| formula | case | functional | remark | result |
|---|---|---|---|---|
| Ir(Me-amd)(CO)₂* → Ir(CH₃NC(CH₃)NCH₂)(CO)₂* + H* on Ir(111) with 15.5 Zn nm⁻² preadsorbed | 1.61 nm² cell, Me-amd: N,N'-dimethylacetamidinate | harmonic transition-state theory on RPBE//rev-vdW-DF2 | may be too fast, as any rise to the separated fragments isn't counted; the reactant is unbound in this method, so this means little | log10 of the forward rate constant in s⁻¹ (200 °C) -6.9; log10 of the forward rate constant in s⁻¹ (300 °C) -3.6; log10 of the forward rate constant in s⁻¹ (400 °C) -1.2 |
| reaction MoH2(EtCp)2* + H* → MoH2(EtCp)* + EtCpH* on Mo(110) precovered with 9.1 H per nm² | 1.75 nm² cell, EtCpH: 1-ethylcyclopentadiene | harmonic transition-state theory on RPBE//rev-vdW-DF2 | an adsorbate's ring lies on the surface, and has nearly left its metal; the barrier may be too low, as DFT didn't follow the whole path; DFT didn't follow the whole path; may be too fast, as any rise to the separated fragments isn't counted | log10 of the forward rate constant in s⁻¹ (200 °C, per site at unit coverages) -19.3; log10 of the forward rate constant in s⁻¹ (300 °C, per site at unit coverages) -13.8; log10 of the forward rate constant in s⁻¹ (400 °C, per site at unit coverages) -9.9 |